DFT results

With binary-encounter-Bethe (BEB) theory on Hartree-Fock orbitals with an ωB97M-V threshold, we obtain for gaseous SiMe2(NHMe) (name: dimethyl(methylamido)silicon) (remark: not checked against measurements) a peak total electron-impact ionisation cross-section of 14.6 Å² and a peak position of the electron-impact ionization cross section of 70 eV. With PBEsol, we obtain for the polar Pca2₁ phase of HfO₂ with 3.12 cat.% Be and compensating vacancies on 1.56% of O sites (one Hf₃₁BeO₆₃ quasi-random supercell as a single-domain (001) film, equibiaxial strain of -2%, Voigt axes set with 1 on the long axis and 3 on the polarization vector counted from the fluorite structure) (remark: not checked against measurements) a d33,f (clamped film, out-of-plane) of -2.84 pm/V. Calculations on diffusion of interstitial carbon in iridium (Ir) in #225 (highest-energy TS for 3D migration, C neighbors: 3 Ir) with r2SCAN yield a shortest carbon-iridium distance of 1.86 Å, a distance from C to the nearest ideal Ir lattice site of 1.59 Å and a carbon hopping distance of 1.66 Å. Calculations on MoO₂Cl₂ adsorbed on the Mo(110) surface precovered with 23.2 × 10^14 B atoms/cm² (surface cell area 1.12 nm²) with optB88-vdW//rev-vdW-DF2 (remark: the same calculation in rev-vdW-DF2 missed its lab check on clean surfaces; it may split as it lands) yield a change in adsorption energy relative to the clean surface (positive = weaker binding) of 3.03 eV. With r2SCAN, we obtain for Co-doped Σ11 (113)[11̄0] symmetric tilt grain boundary in fcc Cu (one Cu atom replaced by solute per 0.85 nm² of GB, 1.2 Å from the boundary plane) (remark: this method missed its lab check) an energy of the segregated solute minus that of the solute on a substitutional site in bulk Cu of 0.04 eV. Calculations on the aqueous equilibrium [Ti(OH)4(H2O)2] + NH3 ⇌ [Ti(NH3)(OH)4] + 2 H2O with ωB97M-V/C-PCM//B3LYP-D4 with no outer waters (remark: not checked against measurements, and ωB97M-V/SMD's mean absolute error on binding constants is 8.1 log units) yield a log K_eq at 25 °C of 4.7. With PBEsol at r²SCAN's lattice, we obtain for the (Hᵢ–Mg_Si) defect complex in 4H-silicon carbide in #186 (4H polytype, charge -1, Cs symmetry, local vibrational mode: the 2nd highest of 3, a bend or wag of H across its bond to C) a harm. freq. of 1352 cm^-1. With LAK on r²SCAN geometries, we obtain for an O atom (bonded to 4 In; 2.58 Å from the defect) at interstitial H (charge +1; as a hydroxyl; nearest metals In at 2.4 Å, In at 2.7 Å, Zn at 2.8 Å, Ga at 2.8 Å and In at 2.9 Å) in a-InGaZnO₄ (remark: such values missed their lab check; a learned potential made the glass) a ¹⁷O C_Q of -2.05 MHz.